{"compound": "Y₆CrTe₂", "space_group": "P6̄2m", "method": "r2SCAN + SOC", "Cr orbital magnetic moment (spin quantization axis along c) [μ_B]": -0.020}